[HSE06 on r2SCAN geometries] low-density a-InGaZnO₄ (ρ = 5.53 g/cm³), O atom (of a hydroxyl; neighbours In at 2.08 Å (which has 4 O), In at 2.15 Å (5 O); H at 0.981 Å; 0.98 Å from the defect) at an O vacancy holding two H (charge +2; as one H on metal and a hydroxyl; the missing O was bonded to 4 In; nearest metals In at 2.3 Å, In at 2.3 Å, In at 2.3 Å, In at 2.6 Å and Ga at 3.6 Å) (remark: such values missed their lab check; a learned potential made the glass; the sign means little, as η is near 1): C_Q (e²qQ/h) of ¹⁷O = 6.55 MHz, ηQ = 0.79